Computed values

compound, space group, system, functional, remark, result
monoclinic Ga₂O₃, -, "Fe–Li complex (FeGa–LiGa), charge +1, spin 3, on the Ga site with 4 O at a mean 1.84 Å and the Ga site with 6 O at a mean 2.00 Å, about C1 symmetry, nucleus: O with 2 Ga at 1.90 to 2.02 Å and 1 Li at 1.95 Å, 4.61 Å from the atom with the most spin", r2SCAN on HSE06 geometries, in a test radical the isotropic part was over 25% off the all-electron value, isotropic hyperfine parameter a for ¹⁷O -17.0 MHz; ¹⁷O anisotropic hfi parameter (A∥ − a)/2 -19.4 MHz
baddeleyite (ZrO₂), -, "N–Y complex (NO–YZr), charge +3, spin 1/2, on the O site with 3 Zr at a mean 2.09 Å, about C1 symmetry, nucleus: O with 1 N at 1.34 Å and 3 Zr at 2.28 to 2.58 Å, 1.34 Å from the atom with the most spin", hybrid DFT (HSE06), -, isotropic hyperfine parameter a for ¹⁷O -21.8 MHz; ¹⁷O anisotropic hfi parameter (A∥ − a)/2 -32.7 MHz; eQV_zz/h at the ¹⁷O nucleus -11.5 MHz; quadrupolar asymmetry parameter ηQ 0.23; integrated spin magnetization in the atom's Voronoi volume 0.172 electrons; s-orbital spin population in the atom's PAW sphere 0.003 electrons
α-Al2O3, R-3c, "Ca on Al's site next to F on O's site, charge -1, spin 1/2, about C1 symmetry, nucleus: O with 4 Al at 1.86 to 1.98 Å, 1.91 Å from the atom with the most spin", PBEsol on HSE06 geometries, this charge is never the stable one, isotropic hyperfine parameter a for ¹⁷O -61.7 MHz; ¹⁷O anisotropic hfi parameter (A∥ − a)/2 -3.00 MHz; eQV_zz/h at the ¹⁷O nucleus 2.23 MHz; integrated spin magnetization in the atom's Voronoi volume 0.029 electrons
baddeleyite-type HfO₂, -, "Ir-for-Hf substitution (IrHf), charge -2, spin 1/2, about C1 symmetry, nucleus: O with 1 Ir at 1.99 Å and 3 Hf at 2.11 to 2.25 Å, 1.99 Å from the atom with the most spin", DD-PBE0 on HSE06 geometries, this charge is never the stable one, isotropic hyperfine parameter a for ¹⁷O -6.71 MHz; ¹⁷O anisotropic hfi parameter (A∥ − a)/2 -9.63 MHz; eQV_zz/h at the ¹⁷O nucleus -2.49 MHz; integrated spin magnetization in the atom's Voronoi volume 0.063 electrons
tetragonal GeO₂, -, "Mo-for-Ge substitution (MoGe), charge +1, spin 1/2, about D2h symmetry, nucleus: O with 3 Ge at 1.88 to 1.92 Å, 3.45 Å from the atom with the most spin, mean of 4 alike", DD-PBE0 on HSE06 geometries, -, isotropic hyperfine parameter a for ¹⁷O -4.40 MHz; ¹⁷O anisotropic hfi parameter (A∥ − a)/2 -0.97 MHz; eQV_zz/h at the ¹⁷O nucleus 8.12 MHz; integrated spin magnetization in the atom's Voronoi volume 0.005 electrons
ordered Hf₀.₅Zr₀.₅O₂, Pc, "Ga–N complex (GaHf–NO), polar orthorhombic phase, Hf and Zr in alternate (001) planes, charge -1, spin 1/2, on the O site with 2 Hf and 1 Zr at a mean 2.11 Å, about C1 symmetry, nucleus: O with 1 Hf at 2.03 Å and 2 Zr at 2.03 to 2.13 Å, 2.91 Å from the atom with the most spin", PBEsol on HSE06 geometries, this charge is never the stable one, isotropic hyperfine parameter a for ¹⁷O -5.33 MHz; ¹⁷O anisotropic hfi parameter (A∥ − a)/2 -3.23 MHz; eQV_zz/h at the ¹⁷O nucleus -1.03 MHz; integrated spin magnetization in the atom's Voronoi volume 0.020 electrons
alpha-quartz SiO2, P3221, "S on O's site next to Sn on Si's site, charge -1, spin 1/2, about C1 symmetry, nucleus: O with 1 Si at 1.58 Å and 1 Sn at 1.98 Å, 1.98 Å from the atom with the most spin", r2SCAN on HSE06 geometries, in a test radical the isotropic part was over 25% off the all-electron value, isotropic hyperfine parameter a for ¹⁷O -37.4 MHz; ¹⁷O anisotropic hfi parameter (A∥ − a)/2 -5.69 MHz
MgO, -, "Ti–vacancy complex (TiMg–VMg), charge +1, spin 1/2, about Cs symmetry, nucleus: O with 5 Mg at 2.12 to 2.23 Å, with the most spin", r2SCAN on HSE06 geometries, "HSE06, which gave the structure, may spread the hole too far; in a test radical the isotropic part was over 25% off the all-electron value", isotropic hyperfine parameter a for ¹⁷O -74.6 MHz; ¹⁷O anisotropic hfi parameter (A∥ − a)/2 -89.2 MHz
zircon-type HfSiO₄, -, "Si vacancy (VSi), charge +2, spin 2, about Cs symmetry, nucleus: O with 1 Si at 1.65 Å and 2 Hf at 2.15 to 2.25 Å, 2.59 Å from the atom with the most spin", r2SCAN on HSE06 geometries, "a lower, rearranged state exists; the state is in doubt; in a test radical the isotropic part was over 25% off the all-electron value", isotropic hyperfine parameter a for ¹⁷O -8.83 MHz; ¹⁷O anisotropic hfi parameter (A∥ − a)/2 5.27 MHz
ZnO, -, "Mo-for-Zn substitution (MoZn), charge +3, spin 1/2, about Cs symmetry, nucleus: O with 1 Mo at 1.86 Å and 3 Zn at 2.10 to 2.20 Å, 1.86 Å from the atom with the most spin, mean of 2 alike", hybrid DFT (HSE06), -, isotropic hyperfine parameter a for ¹⁷O -1.97 MHz; ¹⁷O anisotropic hfi parameter (A∥ − a)/2 -9.67 MHz; eQV_zz/h at the ¹⁷O nucleus 2.78 MHz; quadrupolar asymmetry parameter ηQ 0.46; integrated spin magnetization in the atom's Voronoi volume 0.051 electrons; atomic p spin population ρp (PAW sphere) 0.025 electrons
hexagonal La₂O₃, -, "Fe-for-La substitution (FeLa), charge +1, spin 3, about Cs symmetry, nucleus: O with 1 Fe at 1.90 Å and 3 La at 2.49 to 2.67 Å, 1.9 Å from the atom with the most spin, mean of 2 alike", DD-PBE0 on HSE06 geometries, -, isotropic hyperfine parameter a for ¹⁷O -8.72 MHz; ¹⁷O anisotropic hfi parameter (A∥ − a)/2 1.11 MHz; integrated spin magnetization in the atom's Voronoi volume 0.234 electrons
ZrSiO₄, I4₁/amd, "Al-for-Si substitution (AlSi), charge +1, spin 1, about C2 symmetry, nucleus: O with 1 Si at 1.63 Å and 2 Zr at 2.14 to 2.28 Å, 2.81 Å from the atom with the most spin, mean of 2 alike", hybrid DFT (HSE06), "a lower, rearranged state exists", isotropic hyperfine parameter a for ¹⁷O -1.31 MHz; ¹⁷O anisotropic hfi parameter (A∥ − a)/2 -2.10 MHz; eQV_zz/h at the ¹⁷O nucleus -2.50 MHz; quadrupolar asymmetry parameter ηQ 0.74; integrated spin magnetization in the atom's Voronoi volume 0.021 electrons; atomic p spin population ρp (PAW sphere) 0.019 electrons